HISS predicts that BiSb3S4Te2 (Cm) (-2% uniaxial strain along [010]) has a calculated smallest direct gap of 1.033 eV. LDA+U gives ZnAl2TiO6 (R3) a static dielectric constant of 16. PBEsol predicts that Mg2CdZnSe3S (Cm) has an electron effective mass of 0.15 m_e. mBEEF predicts that LaZr2Ir2 (I4/mmm) (at 2 GPa) has a density of states within about 0.2 eV of the Fermi level of 0.668 states/eV per atom.